cubic Sc2O3 in Ia-3, P on Sc's site, on the 8a site with 6 O neighbours at a mean 2.12 Å by HSE06 (remark: the host's gap may be too narrow) => ε(2+/0) − E_v 3.56 eV, E_c − ε(2+/0) 2.15 eV
zincblende SiGe, (B_Ge + V_Si) complex, ordered compound, not a random alloy, M_tot(q = 0) = 1 μB, M_tot(q = -1) = 2 μB by DD-r2SCAN (remark: the spin is unsure) => ε(0/-) − E_v 0.38 eV, E_c − ε(0/-) 0.72 eV
monoclinic HfO2 in P21/c, Ni on Hf's site by r2SCAN with HSE06 band edges (remark: less sure for a partly filled d or f shell; a charge may not be stable; an unsure finite-size correction; the host's gap may be too narrow; this method missed its lab check) => ε(3-/4-) − E_v 5.66 eV, E_c − ε(3-/4-) 0.02 eV
hexagonal La2O3 in P-3m1, Mn on La's site, net spin 1 μB at charge +3 and 2 μB at charge +2 by DD-r2SCAN (remark: the spin is unsure; may be a broken-symmetry spin state; the host itself traps this carrier about as well) => ε(3+/2+) − E_v 1.03 eV, E_c − ε(3+/2+) 5.01 eV
baddeleyite (zirconia), Os_Zr, spin-polarized, total moment 0 μB at charge state -2 and 1 μB at charge state -3, not the lowest-energy structure but a metastable one at charge state -2 by HISS (remark: one charge is never the lowest (negative U); this method missed its lab check) => ε(2-/3-) − E_v 5.57 eV, E_c − ε(2-/3-) 0.56 eV
disilicon dinitride oxide in Cmc21, Ba_Si by DD-RSH-CAM (remark: the host's gap may be too wide) => ε(0/-) − E_v 3.05 eV, E_c − ε(0/-) 5.06 eV, ε(-/2-) − E_v 4.03 eV, E_c − ε(-/2-) 4.07 eV
2H-molybdenum disulfide in P63/mmc, Ru_Mo by HSE06 (remark: less sure for a partly filled d or f shell) => ε(+/0) − E_v 0.32 eV, E_c − ε(+/0) 1.13 eV
O-site N in amorphous Ga-Zn mixed oxide ([Ga]:[Zn] = 1:5), site mean by r2SCAN (remark: a learned potential made the glass; not checked against measurements, and a related check on crystals missed) => ε(+/-) − E_v 0.49 eV